Compound & Space group & System & Method & Heat of solution of V on Ti's site [eV] & Heat of solution of V on Ti's site at saturation [eV] & Change of volume by one atom of V on Ti's site [Å³] \\
\hline
Ti$_{8}$C$_{2}$N$_{3}$ & No. 12 & V as a dilute alloying solute & r²SCAN & 0.41 & 0.43 & -2.8 \\